Simulation summary

Task: estimate the DFT-PBEsol result for Mo_Nb at the 1/2⟨111⟩ edge dislocation in Nb (space group Im-3m, cubic) (slip vector 1/2⟨111⟩ on (110), line sense along ⟨112⟩, one defect per 8.0 Å of dislocation length).
Answer: Mo nearest-neighbour distance at the dislocation core 2.50 Å, Loewdin partial charge of the molybdenum atom at the dislocation core 0.08 e, core-centre distance of the minimum-energy site 1.9 Å and excess Voronoi volume of its most stable site in the clean dislocation core -3.3 %

Q: What does r2SCAN with half a core hole give for an O atom (neighbours Ga at 1.82 Å (which has 4 O), Ga at 1.89 Å (5 O), Ga at 2.04 Å (5 O)) in amorphous In-Ga-O with In:Ga = 1:5 (defect-free, quenched sample 3, rearranged to a lower-energy structure, broadened by 1 eV, energy axis aligned to the experimental ZnO peak) (remark: not checked against measurements; a learned potential made the glass)?
A: The O K-edge absorption intensity at the top of peak 1 of 3 (as a cross section) is 1.23 Mb, the peak absorption cross section at the oxygen K edge (2nd peak out of 3) is 0.93 Mb and the O K-edge XANES intensity at the top of peak 3 of 3 (as a cross section) is 0.83 Mb.

Task: estimate the DD-PBE0 on HSE06 geometries result for a gallium-on-aluminum substitution next to the nitrogen vacancy (Ga$_\text{Al}$–V$_\text{N}$) in AlN (charge +2, spin 1/2, about Cs symmetry, nucleus: N with 3 Al at 1.88 to 1.91 Å and 1 Ga at 1.90 Å, 1.9 Å from the atom with the most spin).
Answer: isotropic hyperfine parameter A$_{iso}$ of ¹⁴N 5.51 MHz, ¹⁴N anisotropic hyperfine constant b (A∥ = a + 2b) 2.53 MHz, C$_{Q}$(¹⁴N) 1.49 MHz and integrated spin magnetization in the atom's Voronoi volume 0.046 electrons

Task: estimate the r2SCAN+rVV10 result for Ti-doped wurtzite ZnO with Ti on 4.17% of cation sites and charge-compensating vacancies on 4.17% of cation sites (zero pressure, single Zn$_{44}$Ti$_{2}$O$_{48}$ SQS realization, uniform (no nucleation or domain walls) switching through the layered hexagonal structure) (remark: not checked against measurements).
Answer: activation barrier for ferroelectric switching 68.1 meV per formula unit, reaction energy of polarization switching, E$_{final}$ − E$_{initial}$, without dopant rearrangement 0.0 meV per formula unit and P$_{sp}$ (half the switching charge along c) 84.0 μC/cm²